PBEsol predicts that HfFePt2 (No. 123) (remark: doubtful: it relaxed to a cell whose proportions differ from the given one's by over 8%) has an atomic volume of 15.0 Å^3/atom.